Calculated properties

r2SCAN meta-GGA predicts that Bi5Al2O12 [C2/m] has a total magnetic moment per atom of 0.05 μB per atom.
r²SCAN+U gives BiNiB3O7 [Aem2] a total magnetic moment per atom of 0.00 μB per atom.
r2SCAN meta-GGA predicts that monoclinic Ta₃AmO₉ [P2₁/m] has a total magnetic moment per atom of 0.00 μB per atom.
r2SCAN meta-GGA gives monoclinic PuNp₃Li₂S₆ [C2/m] a total magnetic moment per atom of 1.53 μB per atom.
r²SCAN+U gives triclinic V₃UO₁₀ [P1̄] a total magnetic moment per atom of 0.00 μB per atom.
r2SCAN meta-GGA gives MnFePt2 [P4/mmm] a total magnetic moment per atom of 0.92 μB per atom.
r²SCAN+U predicts that trigonal UMgNaCl₆ [P3̄1c] has a total magnetic moment per atom of 0.33 μB per atom.
r2SCAN meta-GGA gives orthorhombic Co₄ZrSc₂Ge₄ [Immm] a total magnetic moment per atom of 0.00 μB per atom.
r2SCAN meta-GGA gives tetragonal Pd₄NiV₅ [P4/mmm] a total magnetic moment per atom of 0.00 μB per atom.
r2SCAN meta-GGA predicts that tetragonal MnCrLaC₂ [I4̄m2] has a total magnetic moment per atom of 0.24 μB per atom.
r²SCAN+U gives Rb2Cu3FeF12 [P1] a total magnetic moment per atom of 0.00 μB per atom.
r2SCAN meta-GGA predicts that RbMg(SO4)2 [P-3] has a total magnetic moment per atom of 0.08 μB per atom.